Q: What does HISS give for vacant O site in low-density amorphous InGaZnO4 (mass density 4.75 g/cm³) (remark: a learned potential made the glass; not checked against measurements)?
A: The standard deviation of the (+2/0) charge transition level over sites is 0.48 eV, the site-to-site variation (standard deviation) of the +2/0 level, after any energetically favorable hop at each charge is 0.34 eV and the σ[ε(+2/0)] over sites, both charges kept on one site is 0.42 eV.